Calculated properties

1. tetragonal YHfSb (space group P4/nmm): DFT-r2SCAN modulus of rigidity 47 GPa, Young modulus 119 GPa
2. monoclinic CuSe2O7 (space group C2/c): r2SCAN+U+rVV10 modulus of rigidity 14 GPa, Young modulus 37 GPa
3. Y2Mn2O7 (space group Fd-3m): DFT-r2SCAN modulus of rigidity 121 GPa, Young modulus 306 GPa
4. rhombohedral Rb2CaSbO3F3 (space group R3m): DFT-r2SCAN modulus of rigidity 41 GPa, Young modulus 103 GPa
5. triclinic Cs5In(CN2)3 (space group P1): DFT-r2SCAN modulus of rigidity 5 GPa, Young modulus 15 GPa
6. cubic PbZn31S32 (space group P-43m): DFT-r2SCAN modulus of rigidity 29 GPa, Young modulus 78 GPa
7. orthorhombic Ga2Al2GeSb2Te (space group P21212): r2SCAN+rVV10 modulus of rigidity 33 GPa, Young modulus 82 GPa
8. K5Hf12N18 (space group P2/m): DFT-r2SCAN modulus of rigidity 72 GPa, Young modulus 181 GPa